rVV10 gives C2H9N4O4P (Cc) (at 2 GPa) (remark: doubtful) a CBM effective mass of 3.82 m_0.
vdW-DF3-opt1 predicts that As3N5 (C2/c, no. 15) (external pressure of 20 GPa) has a CBM effective mass of 0.31 m_0.
r2SCAN-L gives Br (elemental bromine) (C2/m, no. 12) (remark: doubtful) a CBM effective mass of 0.42 m_0.
DFT (LDA) predicts that ordered Si0.5Ge0.5S2 (I-4, no. 82) has a CBM effective mass of 1.05 m_0.
rVV10 predicts that C28H12F4N4O2S2 (P-1, no. 2) (external pressure of 4 GPa) (remark: doubtful: the cell isn't fully relaxed) has a CBM effective mass of 1.29 m_0.
DFT (PBEsol) predicts that CoCu2I4 (Fmm2, no. 42) (remark: doubtful: the gap is so narrow that the bands may be inverted) has a CBM effective mass of 1.30 m_0.
DFT (r2SCAN) gives vacancy-ordered double perovskite cesium hexabromotellurate(IV) (Fm-3m, no. 225) (+1.5% strain along [001], no Poisson relaxation) a CBM effective mass of 0.47 m_0.
DFT (r2SCAN) gives C18H8N4O2 (C2/m, no. 12) (external pressure of 0.5 GPa) (remark: doubtful) a CBM effective mass of 1.39 m_0.
DFT (PBEsol) gives Ni3CaSiGe3O12 (R-3, no. 148) (remark: doubtful: the cell isn't fully relaxed) a CBM effective mass of 3.80 m_0.
TASK gives RhHfLiGe (F-43m, no. 216) (remark: doubtful) a CBM effective mass of 0.62 m_0.
hybrid DFT (HSE06) predicts that BiCa2KO5 (Immm, no. 71) has a CBM effective mass of 0.55 m_0.
DFT (LDA) predicts that Xe (xenon) (Im-3m, no. 229) has a CBM effective mass of 0.34 m_0.
mTASK gives Cd5Mg2Te7 (R3m) a CBM effective mass of 0.17 m_0.
TM gives C6H18B3Cl6N3Ge3 (R3c, no. 161) a CBM effective mass of 0.83 m_0.
r2SCAN+D3(BJ) predicts that C11H20N2O3 (P1) (remark: doubtful) has a CBM effective mass of 5.77 m_0.
hybrid DFT (HSE06) predicts that AgScCa2S4 (P2/m, no. 10) (uniaxial strain ∥ [100]: +2.4%) (remark: doubtful) has a CBM effective mass of 0.56 m_0.